Calculated properties

We ran GGA-PBEsol on Ca2NiRhN2 (space group Pmmm) and found that its intrinsic resistivity at 300 K is 7.2 μΩ-cm.

When CsBr₂Cl (space group #10) is calculated with r2SCAN+rVV10, the calculated smallest direct gap is 2.39 eV.

When BaHBO₂ (space group #14) is calculated with HSE, the calculated smallest direct gap is 6.15 eV.

When LiNi2Sn3 (space group P-6m2) is calculated with r²SCAN, the intrinsic resistivity at 300 K is 12.4 μΩ-cm.